First-principles data

r²SCAN on HSE06 geometries run on wurtzite AlN (P63mc), Li on Al's site next to Y on Al's site, charge -1, spin 1/2, about Cs symmetry, nucleus: Al with 4 N at 1.84 to 1.91 Å, 1.84 Å from the atom with the most spin, mean of 2 alike finished: quadrupole coupling eQVzz/h of ²⁷Al = 4.77 MHz, net spin on the atom (in its Voronoi cell) = -0.003 electrons